Simulation summary

According to DFT (LDA), Be2Si2As3P (C2, #5) (remark: doubtful: it includes the strain energy of another functional's geometry) has an energy of mixing from BeSiP2 and BeSiAs2 in the I-42d structure of 3.176 meV/atom.